First-principles data

compound & system & theory & remark & segregation energy from its most stable site in bulk Rh (negative if bound) (most stable site) [eV] \\
\hline
W at the Σ7(321)[$\bar{1}$11] symmetric tilt GB in fcc Rh & 1.23 solute atoms/nm² & GGA-PBEsol & the same calculation in r2SCAN missed its lab check; the solute's site lies off the boundary plane & -0.01 \\